DFT results

CH2CH adsorbed on Al/Cu-terminated η2-CuAl(001) (axes b < c < a) / rev-vdW-DF2 / shortest C–Al bond length between adsorbate and surface 2.02 Å / adsorbate C–H bond length 1.11 Å / d(C–C) in the adsorbate 1.54 Å